DFT results

At the r2SCAN meta-GGA level, Fe5Ga3Ge2 in Cmcm shows a fractional change in magnetic moment per fractional change in volume of 0.86 and a bulk modulus of 122 GPa. At the r2SCAN meta-GGA level, Ti2CuGa in P4/mmm shows a fractional change in magnetic moment per fractional change in volume of 0.59 and a bulk modulus of 129 GPa.